Simulation summary

| Formula | Space group | System | Functional | Result |
|---|---|---|---|---|
| ordered GeSe0.875S0.125 | P-1 | (-112) surface plane, terminated by Se3S over 4 Se | r2SCAN+rVV10 | outward relaxation of surface Se atoms relative to the slab center 0.05 Å; outward relaxation of surface S atoms relative to the slab center -0.10 Å |
| RbGaCr2O8 | C2/m | (001) surface, ending in half a plane of Rb over O | r2SCAN | outward relaxation of surface Rb atoms relative to the slab center -0.26 Å |